Calculated properties

crystal  space group  system  method  remark  result
gamma-InSe  R3m  interstitial Si  r2SCAN+rVV10  -  Q_Bader(Si), q = +2 0.86 e; Q_Bader(Si), q = 0 0.02 e
amorphous SiO2 with 1.4 free OH per nm²  -  top Si atom (originally bonded to 4 O) carrying 1 acac (the surface has 1 H on its O atoms), 1.45 nm² cell  r2SCAN+rVV10  one patch of a glass that a learned potential made; the site is in a strained three-membered ring; the surface is metastable, as it has a lower form  Si Bader charge 3.35 e; Q_Bader(ligands, total) -0.81 e; Δz(Si), outward positive -0.31 Å; shortest Si-surface bond distance, d_min 1.60 Å; remaining surface coordination of the Si atom, ligands excluded 2
bixbyite In2O3  Ia-3, #206  substitutional silicon impurity at the indium site, at the 8a Wyckoff position with 6 O nearest neighbours, average distance 2.18 Å  r2SCAN  -  Q_Bader(Si), q = +1 3.27 e
H-covered GaN(0001)-(2×2) surface with N adatoms  -  neutral Si atom on Ga's site, surface supercell of 1.05 nm²  r2SCAN+rVV10  the polar slab has an unscreened field  Bader charge of the Si atom (in the top atomic layer (a covered site)) 3.09 e; Bader charge of the Si atom (in the top atomic layer (a site that bears an adatom)) 3.04 e; Bader charge of the Si atom (in the third atomic layer) 3.15 e; Bader charge of the Si atom (in the fifth atomic layer) 3.14 e
alpha-GeTe  R3m, #160  silicon interstitial  r2SCAN+rVV10  this charge state isn't settled  Q_Bader(Si), q = +4 0.77 e; Q_Bader(Si), q = +1 0.37 e; Q_Bader(Si), q = -1 0.31 e; Q_Bader(Si), q = -2 0.26 e
CuAu-ordered Ga0.5Al0.5As  -  substitutional silicon impurity at the arsenic site, ordered phase of the alloy  r2SCAN  -  Q_Bader(Si), q = 0 -1.25 e; Q_Bader(Si), q = -1 -1.28 e
Dy2O3  Ia-3, #206  substitutional silicon impurity at the oxygen site  r2SCAN  this charge state isn't settled; may be far off, from a poor partition  Q_Bader(Si), q = +6 3.29 e; Q_Bader(Si), q = +5 3.28 e; Q_Bader(Si), q = +4 1.86 e; Q_Bader(Si), q = +3 1.83 e; Q_Bader(Si), q = 0 -0.74 e; Q_Bader(Si), q = -2 -1.77 e
HfO2  Pca21  Si on Hf's site  r2SCAN  this charge state isn't settled  Q_Bader(Si), q = +4 3.31 e; Q_Bader(Si), q = +2 3.30 e; Q_Bader(Si), q = +1 3.30 e
F/NH-terminated β-Si3N4(0001) (6.0 F/nm², 6.0 NH/nm²)  -  top Si atom (originally bonded to 3 N and 1 F) carrying 1 I (the surface has 1 F fewer), cell area 1.50 nm²  r2SCAN+rVV10  -  Si Bader charge 3.02 e; Δz(Si), outward positive 0.04 Å; shortest Si-surface bond distance, d_min 1.69 Å; remaining surface coordination of the Si atom, ligands excluded 3
wurtzite CdS  -  substitutional silicon impurity at the sulfur site  r2SCAN+rVV10  this charge state isn't settled  Q_Bader(Si), q = 0 -0.24 e
zinc-blende AlAs  F-43m  Si on As's site  r2SCAN  -  Q_Bader(Si), q = -1 -2.44 e
wurtzite AlN  P63mc  interstitial Si  r2SCAN  -  Q_Bader(Si), q = +2 1.50 e; Q_Bader(Si), q = -1 -0.62 e; Q_Bader(Si), q = -2 -1.28 e